Calculated properties

α-Al2O3 [R-3c], N on O's site next to Zr on Al's site, charge +1, spin 1/2, about C1 symmetry, nucleus: Al with 5 O at 1.86 to 2.00 Å and 1 N at 1.91 Å, 1.91 Å from the atom with the most spin by HSE06 hybrid DFT (remark: the isotropic part lacks core polarization) => isotropic ²⁷Al hyperfine coupling a -20.5 MHz, axial ²⁷Al hyperfine coupling b (A∥ = a + 2b) 1.23 MHz
Ta atom dissolved interstitially in amorphous Ru70Ta30, largest-void insertion with ionic relaxation, mean of the per-site values by r2SCAN meta-GGA (remark: this method missed its lab check; a learned potential made the glass; other atoms move most in some hops; single hops understate the barrier to diffusion) => barrier of the easiest single hop 1.89 eV
amorphous In-Ga mixed oxide with a molar In-to-Ga ratio of 1:2, O atom (of a hydroxyl; neighbours Ga at 1.96 Å (which has 5 O), In at 2.23 Å (6 O); H at 0.971 Å; 0.97 Å from the defect) at interstitial H (charge +1; as a hydroxyl; nearest metals Ga at 2.5 Å, Ga at 2.7 Å, Ga at 2.7 Å, In at 2.7 Å and Ga at 3.3 Å) by HSE06 ΔSCF on r2SCAN geometries (remark: a learned potential made the glass; without the cell's charged background, about 0.2 eV higher per unit of positive charge) => core-level O 1s binding-energy shift (relative to its element's mean in the defect-free film) 1.25 eV
GaAlAs2 (P-4m2) with Be on 3.12% of the Al sites (3.4×10²⁰ cm⁻³), ordered alloy, periodic array of neutral dopants, at the undoped r2SCAN lattice, no spin-orbit coupling by TASK on r2SCAN geometries (remark: not checked against measurements) => dopant scattering potential for holes (rms matrix element times cell volume, between states 0.48 Å⁻¹ apart and 0.17 eV from the band edge) 37 eV Å³
gallium(III) arsenide, interstitial hydrogen atom next to a gallium-on-arsenic antisite defect, charge 0, spin 1/2, about Cs symmetry, nucleus: Ga with 4 As at 2.45 to 2.47 Å, 6.22 Å from the atom with the most spin, mean of 2 alike by HSE06 hybrid DFT (remark: the isotropic part lacks core polarization) => isotropic ⁶⁹Ga hyperfine coupling a 31.3 MHz, axial ⁶⁹Ga hyperfine coupling b (A∥ = a + 2b) 5.68 MHz
amorphous In-Zn mixed oxide with a molar In-to-Zn ratio of 1:5, O atom (neighbours Zn at 1.88 Å (which has 4 O), Zn at 1.93 Å (4 O), In at 2.07 Å (5 O); 3.32 Å from the defect) at an O vacancy (charge 0; the missing O was bonded to 3 In; nearest metals In at 1.8 Å, In at 1.9 Å, In at 2.3 Å, Zn at 3.1 Å and Zn at 3.2 Å) by LAK with a full core hole on r2SCAN geometries (remark: such values missed their lab check; a learned potential made the glass) => shift of the onset of the O K-edge absorption (relative to the same atom without the defect) -0.54 eV, shift of the centroid of the O K-edge absorption (relative to the same atom without the defect) 0.15 eV
gas-phase dissociative electron attachment e⁻ + Se(NH2)(OtBu) → Se(OtBu) + NH2⁻ by CCSD(T)//ωB97X-D3(BJ) (remark: not checked against measurements) => thermochemical threshold energy at 0 K 1.84 eV
C-type scandia, interstitial hydrogen atom next to a magnesium-for-scandium substitution, most stable geometry for each charge state by HSE06 hybrid DFT (remark: not checked against measurements) => lowest principal value of the elastic dipole (positive if it expands the crystal) (charge 0) -2.9 eV, middle principal value of the elastic dipole (positive if it expands the crystal) (charge 0) 0.5 eV, highest principal value of the elastic dipole (positive if it expands the crystal) (charge 0) 2.6 eV
zirconium disilicide [#63], unsupported (010) film with a thickness of 3.22 nm, made, 21 atomic planes, Si termination top and bottom, bulk-truncated d_12(Si–Zr) = 2.14 Å, 300 K, I ∥ [100] by PBEsol + non-self-consistent spin-orbit coupling on rescaled r2SCAN geometries (remark: not checked against measurements) => ballistic conductance per width (Fermi level shifted by -0.2 eV) 15.5 G₀/nm, ballistic conductance per width (Fermi level shifted by -0.1 eV) 14.8 G₀/nm, ballistic conductance per width (Fermi level shifted by +0.1 eV) 14.8 G₀/nm, ballistic conductance per width (Fermi level shifted by +0.2 eV) 16.2 G₀/nm
neutral aqueous hydrolysis of MoO2(OH)–OMoO2OH (a cluster mimicking MoO3) at the Mo–O bond, hydrolysis in pure water, 6 additional explicit water molecules by LC-ωPBE-D3(BJ)/SMD//B3LYP-D4 (remark: this method missed its lab check; the metal has fewer neighbors than in many solids, so may react far more easily than its film; the metal may hold too few waters; ωB97M-V's barriers on metals are below measured ones; forms with a further bridge, which can be much lower, were left out) => Gibbs energy barrier at 25 °C (largest rise from the reactants or any minimum reached first) 53.9 kJ/mol, log10 of the Eyring rate per bond in s⁻¹ (25 °C, in pure water) 3.4
β-silicon nitride, phosphorus-for-silicon substitution next to a hafnium-for-silicon substitution, q = 0, S = 1/2, approximately C1 symmetry by DD-PBE0 on HSE06 geometries (remark: this charge is never the stable one) => net spin on all the Hf atoms 0.37 electrons, net spin on all the N atoms 0.30 electrons, net spin on all the P atoms 0.02 electrons, net spin on all the Si atoms 0.30 electrons
aqueous conversion of [Ti(H2PO4)(OH)(H2O)4]⁺ (octahedral, doublet, ligand bound by 1 phosphoryl O, protonated at phosphoryl O ×2) to [Ti(H2PO4)(OH)(H2O)3]⁺ (square pyramidal, doublet, ligand bound by 1 phosphoryl O, protonated at phosphoryl O ×2), balanced by liquid water; ligand, in any protonation state: phosphate by ωB97M-V/SMD//B3LYP-D4 with no outer waters (remark: not checked against measurements) => standard Gibbs energy change at 25 °C 18.5 kJ/mol
La-doped HfO2/SiO2/Si(001), Hf atom (bonded to 7 O at 1.99 to 2.30 Å; 1.3 Å into the amorphous HfO2 from the SiO2/HfO2 interface nearest the channel's lower face) in a stack by r2SCAN ΔSCF on HSE06 geometries (remark: atoms' shifts narrowly missed their lab check; one small model of the interface; a final state kept from drawing electrons into an empty level; the frozen core made Hf's shifts 21% too large in test molecules) => core-level Hf 4f binding-energy shift (relative to the mean line inside the amorphous HfO2) 0.39 eV
AlSb (F-43m) with Zn on 1.56% of the Al sites (2.7×10²⁰ cm⁻³), periodic array of neutral dopants, at the undoped r2SCAN+rVV10 lattice, no spin-orbit coupling by TASK on r2SCAN geometries (remark: the same calculation in HSE06 missed its lab check) => optical effective mass (undoped host with as many holes in rigid bands) 0.394 m_e, unscreened plasma energy (undoped host with as many holes in rigid bands) 0.967 eV
amorphous Ga-Zn mixed oxide with a molar Ga-to-Zn ratio of 1:2, O atom (bonded to 1 Ga and 2 Zn; to 2 Ga and 2 Zn without the defect; 2.23 Å from the defect) at an O vacancy (charge 0; the missing O was bonded to 1 Ga and 3 Zn; nearest metals Ga at 1.4 Å, Zn at 2.0 Å, Zn at 2.4 Å, Zn at 2.5 Å and Ga at 3.4 Å) by LAK on r2SCAN geometries (remark: such values missed their lab check; a learned potential made the glass; includes a lasting rearrangement of the glass) => quadrupole coupling C_Q of ¹⁷O 5.01 MHz
amorphous In-Ga-Zn oxide (In:Ga:Zn = 1:4:1), mean spectrum of 8 random O atoms, defect-free, quenched sample 5, 1 eV broadening, energy scale calibrated to ZnO's measured peak by LAK with a full core hole on r2SCAN geometries (remark: not checked against measurements; a learned potential made the glass) => peak cross-section of the O K-edge absorption (the only peak) 0.99 Mb